Simulation summary

| formula | case | functional | remark | result |
|---|---|---|---|---|
| MoBr4 + Si2H6 → Mo(SiH3)2Br4 (gas phase, oxidative addition) | - | PBE0-D3(BJ)//ωB97X-D3(BJ) | the same calculation in ωB97M-V missed its lab check on transition metals' reaction enthalpies | reaction enthalpy at 298 K 101.6 kJ/mol |
| Ti(N(CH3)2)3(SiH3) + HN(CH3)2 product channel of the gas-phase Ti(N(CH3)2)4 + SiH4 reaction | - | PBE0-D3(BJ)//ωB97X-D3(BJ) | not checked against measurements | reaction enthalpy at 298 K 70.2 kJ/mol |
| the gas-phase reaction BHCl2 → BHCl + Cl | - | RPBE//PBE0-D3(BJ) | not checked against measurements | reaction enthalpy at 298 K 480.6 kJ/mol |
| gas-phase reaction SrCp2 + HF → SrCpF + CpH | - | ωB97M-V//PBE0-D3(BJ) | not checked against measurements | reaction enthalpy at 298 K 0.9 kJ/mol; Gibbs energy of reaction at 298 K and 1 bar -6 kJ/mol; Gibbs energy of reaction at 500 K and 1 bar -10 kJ/mol; Gibbs energy of reaction at 700 K and 1 bar -15 kJ/mol |
| gas-phase reaction Rh(C2H4)2(acac) → Rh(C2H4)(acac) + C2H4 | acac: acetylacetonate | CCSD(T)//PBE0-D3(BJ) | not checked against measurements | reaction enthalpy at 298 K 184.6 kJ/mol |
| gas-phase reaction Al(EtCp)Cl2 → Al(CH3)Cl2 + cyclo[C(CH2)CHCHCHCH] | - | r2SCAN-D4//PBE0-D3(BJ) | not checked against measurements | reaction enthalpy at 298 K 157.4 kJ/mol |
| the gas-phase reaction HfCl3(OtBu) → HfCl3(OH) + Me2C=CH2 | - | r2SCAN-D4//PBE0-D3(BJ) | not checked against measurements | reaction enthalpy at 298 K 84.3 kJ/mol |
| gas-phase reaction GaF3 + H2S → GaF2(SH) + HF | - | PBE0-D3(BJ) | not checked against measurements | reaction enthalpy at 298 K -29.8 kJ/mol; reaction entropy at 298 K and 1 bar 3 J/(mol K) |
| gas-phase abstraction Si(CH3)3(N(CH3)2) + CH3 → Si(CH2)(CH3)2(N(CH3)2) + CH4 | - | PBE0-D3(BJ)//ωB97X-D3(BJ) | - | reaction enthalpy at 298 K -16.3 kJ/mol |
| gas-phase reaction Al(N(CH3)2)F2 → Al(CH3NCH2)F + HF | - | rev-vdW-DF2//PBE0-D3(BJ) | not checked against measurements | reaction enthalpy at 298 K 344.5 kJ/mol |
| the gas-phase abstraction WCl6 + H → WCl5 + HCl | - | PBE0-D3(BJ)//ωB97X-D3(BJ) | the same calculation in ωB97M-V missed its lab check on transition metals' reaction enthalpies; strong spin-orbit coupling is left out | reaction enthalpy at 298 K -203.6 kJ/mol |
| Mo(CO)5 + HCl → MoHCl(CO)5 (gas phase, oxidative addition) | - | r2SCAN-D4//ωB97X-D3(BJ) | the same calculation in ωB97M-V missed its lab check on transition metals' reaction enthalpies | reaction enthalpy at 298 K -60.6 kJ/mol |